First-principles data

monoclinic InGaZnO$_{4}$ (P2/m), point defect $\mathrm{N_{O}}$, Ga and Zn ordered in rows, charge +1, spin 1, on the O site with 2 Ga and 2 Zn at a mean 1.99 Å, about Cs symmetry, nucleus: In with 6 O at 2.14 to 2.21 Å, 4.59 Å from the atom with the most spin, mean of 2 alike by DD-PBE0 on HSE06 geometries (remark: this charge is never the stable one; the isotropic part lacks core polarization) => A$_{iso}$(¹¹⁵In) -11.7 MHz, anisotropic ¹¹⁵In hyperfine interaction constant b (A∥ = a + 2b) 0.61 MHz
bixbyite In$_{2}$O$_{3}$, point defect $\mathrm{Mg_{In}}$, charge 0, spin 1/2, on the In site with 6 O at a mean 2.19 Å, about C2 symmetry, nucleus: In with 6 O at 2.12 to 2.23 Å, 2.23 Å from the atom with the most spin, mean of 2 alike by DD-PBE0 on HSE06 geometries (remark: a lower, rearranged state exists; the isotropic part lacks core polarization) => A$_{iso}$(¹¹⁵In) -58.5 MHz, anisotropic ¹¹⁵In hyperfine interaction constant b (A∥ = a + 2b) -1.53 MHz